AuAg$_{2}$Zn [P4/mmm, No. 123] by PET-OMat-S (machine-learned potential) → C44 32.22 GPa, Poisson's ratio (Voigt–Reuss–Hill average) 0.391, speed of sound (longitudinal, polycrystalline) 3.339 km/s, transverse elastic wave velocity in the polycrystal 1.415 km/s, elastic-constant Debye temperature T$_{D}$ 185.1 K
HfGeN$_{2}$O [I4mm, No. 107] by PBEsol → C44 16.84 GPa, Poisson's ratio (Voigt–Reuss–Hill average) 0.393
Y2PtN2 [I4/mmm] by MACE-MPA-0 (machine-learned potential) → C44 66.20 GPa, Poisson's ratio (Voigt–Reuss–Hill average) 0.226, speed of sound (longitudinal, polycrystalline) 4.994 km/s, transverse elastic wave velocity in the polycrystal 2.971 km/s, elastic-constant Debye temperature T$_{D}$ 394.6 K
NaLi$_{2}$AcP$_{2}$ [P-3m1, No. 164] by MACE-MPA-0 (machine-learned potential) → C44 39.99 GPa, Poisson's ratio (Voigt–Reuss–Hill average) 0.209, speed of sound (longitudinal, polycrystalline) 4.787 km/s, transverse elastic wave velocity in the polycrystal 2.904 km/s, elastic-constant Debye temperature T$_{D}$ 348.9 K
CuPd$_{2}$In$_{3}$ [P-3m1, No. 164] by SevenNet-0 (machine-learned potential) → C44 8.41 GPa, Poisson's ratio (Voigt–Reuss–Hill average) 0.458, speed of sound (longitudinal, polycrystalline) 3.551 km/s, transverse elastic wave velocity in the polycrystal 0.991 km/s, elastic-constant Debye temperature T$_{D}$ 128.8 K
Nb$_{6}$WPt [I4/mmm, No. 139] by MACE-MPA-0 (machine-learned potential) → C44 47.86 GPa, Poisson's ratio (Voigt–Reuss–Hill average) 0.383, speed of sound (longitudinal, polycrystalline) 5.249 km/s, transverse elastic wave velocity in the polycrystal 2.289 km/s, elastic-constant Debye temperature T$_{D}$ 296.2 K
Cs$_{2}$RbGaF$_{6}$ [R-3, No. 148] by SevenNet-0 (machine-learned potential) → C44 18.22 GPa, Poisson's ratio (Voigt–Reuss–Hill average) 0.311, speed of sound (longitudinal, polycrystalline) 3.362 km/s, transverse elastic wave velocity in the polycrystal 1.761 km/s, elastic-constant Debye temperature T$_{D}$ 215.0 K
FeNi$_{2}$ZnN [P4/mmm, No. 123] by PBEsol → C44 73.24 GPa, largest local magnetic moment (spin contribution) 1.257 Bohr magnetons, Poisson's ratio (Voigt–Reuss–Hill average) 0.320, speed of sound (longitudinal, polycrystalline) 6.249 km/s, transverse elastic wave velocity in the polycrystal 3.217 km/s, elastic-constant Debye temperature T$_{D}$ 494.4 K
ordered PbSnS$_{1.5}$Se$_{0.5}$ [R-3m, No. 166] by PET-OMAD-S (machine-learned potential) → C44 45.69 GPa, Poisson's ratio (Voigt–Reuss–Hill average) 0.299, speed of sound (longitudinal, polycrystalline) 3.551 km/s, transverse elastic wave velocity in the polycrystal 1.901 km/s, elastic-constant Debye temperature T$_{D}$ 215.2 K
Y2HfC3 [I4/mmm] by MACE-MPA-0 (machine-learned potential) → C44 74.71 GPa, Poisson's ratio (Voigt–Reuss–Hill average) 0.271, speed of sound (longitudinal, polycrystalline) 5.709 km/s, transverse elastic wave velocity in the polycrystal 3.202 km/s, elastic-constant Debye temperature T$_{D}$ 429.5 K
ZrNiCuAl [P-6m2] by SevenNet-l3i5 (machine-learned potential) → C44 45.59 GPa, Poisson's ratio (Voigt–Reuss–Hill average) 0.347, speed of sound (longitudinal, polycrystalline) 5.376 km/s, transverse elastic wave velocity in the polycrystal 2.600 km/s, elastic-constant Debye temperature T$_{D}$ 350.7 K
ordered Ba$_{0.5}$Sr$_{1.5}$Zn [P4mm, No. 99] by SevenNet-0 (machine-learned potential) → C44 5.86 GPa, Poisson's ratio (Voigt–Reuss–Hill average) 0.293, speed of sound (longitudinal, polycrystalline) 2.668 km/s, transverse elastic wave velocity in the polycrystal 1.442 km/s, elastic-constant Debye temperature T$_{D}$ 140.2 K